We ran r²SCAN on Ga at the coincidence-site interface joining Mo(110) to TiN(001) (0.84 nm² of interface per solute atom, surface cell ratio 12:10, relative rotation 26.2°, residual TiN strain -1.9% / -4.1%) (remark: not checked against measurements; an idealized interface, with no sites tried inside the TiN; the fracture surfaces are metastable) and found that its ΔE_seg^s, bulk Mo substitutional site → Mo fracture surface (negative if segregation is favored) is -2.47 eV.